{"formula": "monoclinic Ca2Mg2PAsI2", "sg": "P2/m, #10", "xc": "r2SCAN", "remark": "doubtful: the cell and its end members may not have kept one structure", "enthalpy of mixing ΔH_mix from the P2/m end members Ca4PAsI2 and Mg4PAsI2 [meV/atom]": -3.078}